DD-PBE0 on HSE06 geometries gives a Ru-for-Ge substitution in rutile GeO2 (charge 0, spin 1, about D2h symmetry, nucleus: O with 3 Ge at 1.87 to 1.92 Å, 3.46 Å from the atom with the most spin, mean of 4 alike) an isotropic ¹⁷O HFCC of -1.34 MHz, an A_dip(¹⁷O) (A∥ = A_iso + 2A_dip) of -0.33 MHz, a ¹⁷O quadrupole coupling constant of 7.99 MHz and a site spin magnetisation (Voronoi-cell integration) of 0.002 electrons.